Calculated properties

reduced-density amorphous InGaZnO₄ (ρ = 5.24 g cm⁻³), Zn atom (neighbours O at 1.97, 1.97 and 2.02 Å; H at 1.64 Å; nearest metal Zn at 3.10 Å; 1.64 Å from the defect) at interstitial H (charge -1; as H on metal; nearest metals Zn at 1.6 Å, In at 2.0 Å, Ga at 2.9 Å, Ga at 3.1 Å and In at 3.3 Å)
functional: LAK ΔSCF on r2SCAN geometries
remark: not checked against measurements; a learned potential made the glass; usually not the lowest form at this charge; without the cell's charged background, about 0.2 eV higher per unit of positive charge
XPS chemical shift ΔEb of the Zn 2p level relative to its mean in the defect-free film: -0.28 eV